Within PBE0, ScSiO2(PO4) (#1) is found to have a theoretical direct band gap of 7.85 eV and a volumetric mass density of 2.43 g/cc.